{"compound": "TaCo2B4", "space_group": "Immm", "method": "PET-OMat-S (machine-learned potential)", "remark": "without LO-TO splitting", "highest optical phonon frequency at Γ [1/cm]": 796}
{"compound": "La6LuScO2", "space_group": "Fm-3m, no. 225", "system": "biaxial ε∥ = -1%, (001) plane", "method": "r²SCAN", "remark": "without LO-TO splitting", "highest optical phonon frequency at Γ [1/cm]": 325}
{"compound": "B7P2As3Sb2", "space_group": "R3m", "system": "+3.6% biaxial strain in the (11-20) plane, other dimensions held", "method": "PET-MAD-S 1.6 (machine-learned potential)", "remark": "without LO-TO splitting", "highest optical phonon frequency at Γ [1/cm]": 711}
{"compound": "Y2VAsO8", "space_group": "I-4m2, no. 119", "method": "PET-OMAD-S (machine-learned potential)", "remark": "without LO-TO splitting", "highest optical phonon frequency at Γ [1/cm]": 882}
{"compound": "NbRu3RhAl3", "space_group": "Amm2, no. 38", "method": "GGA-PBEsol", "remark": "without LO-TO splitting", "highest optical phonon frequency at Γ [1/cm]": 344}
{"compound": "M'-YTaO4", "space_group": "P2/c", "system": "+3% shear strain between [010] and [100]", "method": "HSE", "remark": "without LO-TO splitting", "highest optical phonon frequency at Γ [1/cm]": 828, "measured": "unstrained YTaO4 (M' (modified monoclinic), P2/c): highest zone-centre phonon = 818 cm⁻¹ (powder, Raman-active modes only, Raman spectroscopy)"}
{"compound": "SrCdO2", "space_group": "R-3m, no. 166", "method": "r²SCAN", "remark": "without LO-TO splitting", "highest optical phonon frequency at Γ [1/cm]": 443}
{"compound": "barium pyrophosphate", "space_group": "C2/m, no. 12", "system": "in the Sr2P2O7 lattice", "method": "GGA-PBEsol", "remark": "without LO-TO splitting", "highest optical phonon frequency at Γ [1/cm]": 1108}
{"compound": "CdBi2HfO6", "space_group": "R3, no. 146", "system": "in the MgBi2HfO6 lattice", "method": "r²SCAN", "remark": "without LO-TO splitting", "highest optical phonon frequency at Γ [1/cm]": 709}
{"compound": "La2Ge2Se", "space_group": "R-3m", "system": "at 4 GPa", "method": "HSE", "remark": "without LO-TO splitting", "highest optical phonon frequency at Γ [1/cm]": 203}
{"compound": "Pb2Be4S3Se3", "space_group": "P3m1, no. 156", "system": "in the Hg2Be4S3Se3 lattice", "method": "GGA-PBEsol", "remark": "without LO-TO splitting", "highest optical phonon frequency at Γ [1/cm]": 624}
{"compound": "Cu2MgSnS2Se2", "space_group": "C2, no. 5", "method": "r²SCAN", "remark": "without LO-TO splitting", "highest optical phonon frequency at Γ [1/cm]": 349}